Calculated properties

With CCSD(T) with measured sublimation enthalpies, we obtain for the reaction Rh(EtCp)(CO)2(g) + 16 H2O(g) → Rh(s) + 9 CO2(g) + 41/2 H2(g) a ΔH_r at 298 K of 6.20 eV.
With a collision-limit estimate on CCSD(T)//PBE0-D3(BJ) with Lindemann falloff, we obtain for the gas-phase reaction CH3CHNH → CH2CHNH + H (remark: not checked against measurements) a log10(k_max / s⁻¹) at 300 °C in 100 Pa N₂, with k_max an upper bound on the rate constant of -18.5.
With r2SCAN-D4/SMD//B3LYP-D4, we obtain for the aqueous cleavage of the Si-H bond of SiH(SiH3)2-H (a cluster model of silicon) by OH⁻ (no further explicit waters, etchant at 1 mol/L, associative path) (remark: this method missed its lab check; with so few waters the separated reactants lie too high, so the etchant seems too reactive) an activation free energy at 25 °C (largest rise from the reactants or any earlier minimum) of 37.7 kJ mol⁻¹ and a log10 of the pseudo-first-order Eyring rate constant per bond in s⁻¹ at 25 °C and 1 mol/L etchant of 6.2.
Calculations on the reaction Ir(MeCp)(chd)(g) + 3/4 HCHO(g) → Ir(s) + cyclo[C(CH2)CHCHCHCH](g) + C6H6(g) + 3/4 CH4(g) + 3/4 H2O(g) (chd: 1,3-cyclohexadiene) with optB88-vdW//rev-vdW-DF2 (remark: this method missed its lab check, putting depositions too far uphill) yield an electronic energy change of the reaction, ΔE of -1.24 eV, a Δ_rG at 200 °C, p_i = 1 bar for every gas of -2.60 eV, a Δ_rG at 300 °C, p_i = 1 bar for every gas of -2.86 eV and a Δ_rG at 400 °C, p_i = 1 bar for every gas of -3.13 eV.
Calculations on the 8-formula-unit anatase TiO₂ cell containing 1 Sb_Ti and 1 N_O (lowest-energy ordering found, mechanically free, monoclinic Cm, ideal anatase axes chosen so that a ≤ b) with LDA (remark: the same calculation in PBEsol on the r2SCAN+rVV10 structure missed its lab check) yield an optical dielectric constant along the a axis of 6.40, a high-frequency dielectric constant along b of 6.78 and a high-frequency dielectric constant along c of 6.32.
With rev-vdW-DF2, we obtain for solid Al(NMe3)H3 (molecular crystal, space group R3m, 1 formula unit per primitive cell, hypothetical packing copied from the Ga analogue) (remark: this method missed its lab check on differences between like compounds; the crystal has an imaginary mode) a zero-point energy change on sublimation of -1.7 kJ mol⁻¹.
Calculations on adsorbed Sb cluster of size n = 3 on W(110) (lowest-energy 3D or upright configuration) with r2SCAN+rVV10 yield a shortest Sb-Sb distance in the cluster of 2.76 Å, a shortest bond length to surface W of 2.66 Å, a cluster charge by Bader (QTAIM) partitioning of -0.57 e, a net Hirshfeld spin moment of the cluster of 0.0 μ_B and an E_adh, frozen free-cluster reference (positive = bound) of 6.56 eV.
Calculations on the Si-Li pair (SiGa–LiZn) in IGZO (#10) (Ga and Zn ordered in rows, charge +1, spin 1/2, about C1 symmetry, nucleus: Ga with 4 O at 1.84 to 1.87 Å, 2.66 Å from the atom with the most spin) with HSE06 yield a ⁶⁹Ga nuclear quadrupole coupling eQV_zz/h of 8.55 MHz, an EFG asymmetry parameter η of 0.60, an integrated spin magnetization in the atom's Voronoi volume of -0.004 electrons, an atomic s spin population ρ_s (PAW sphere) of -0.002 electrons, a local p-channel spin population (PAW-sphere projection) of -0.004 electrons and a d-orbital spin population in the atom's PAW sphere of 0.001 electrons.
Calculations on the polar Pca2₁ phase of Hf₀.₅Zr₀.₅O₂ with 12.5 cat.% Ga and 12.5 cat.% Ta (zero stress, one Hf₁₂Zr₁₂Ga₄Ta₄O₆₄ special quasirandom structure (SQS)) with LDA (remark: not checked against measurements) yield a lattice constant a of 5.200 Å, a unit-cell dimension along the b axis of 4.940 Å and a c-axis lattice constant of 4.978 Å.
With transition-state theory on rev-vdW-DF2//r2SCAN+rVV10, we obtain for tetrakis(dimethylamido)hafnium adsorbed on a full inhibitor layer of (dimethylamino)trimethylsilane (bound by SiMe3(NMe2) + H* → SiC3H9* + C2H7N; 2.7 per nm²), less one molecule per cell, on amorphous WO3 with 4.1 OH per nm² (a model of tungsten's native oxide) (1.46 nm² cell) (remark: not checked against measurements; one patch of a glass that a learned potential made; with estimated vibrations) a log10 of the molecular desorption rate constant in s⁻¹ at 150 °C of 12.7.
Calculations on Y in an interstitial position (Yᵢ) in silicon (net magnetization 0 μB (q = +3), 1 μB (q = +2)) with r²SCAN (remark: such barriers missed their lab check, and real ones can be far lower) yield an activation barrier for capture of an electron at charge +3, Marcus model of 2.12 eV, a classical hole capture barrier at charge +2 from the configuration coordinate diagram of 0.01 eV and an E_b (Marcus), hole capture, q = +2 of 0.01 eV.
With HSE06 on r2SCAN geometries, we obtain for an O atom (bonded to 3 In and 1 Zn; to 2 In and 1 Zn without the defect; 2.98 Å from the defect) at interstitial H (charge +1; as a hydroxyl; nearest metals Zn at 2.5 Å, In at 2.6 Å, In at 2.7 Å, In at 3.1 Å and Ga at 3.2 Å) in amorphous indium gallium zinc oxide with an atomic ratio of In:Ga:Zn = 5:1:6 (remark: such values missed their lab check; a learned potential made the glass) a ¹⁷O quadrupole coupling C_Q (eQV_zz/h) of -2.20 MHz.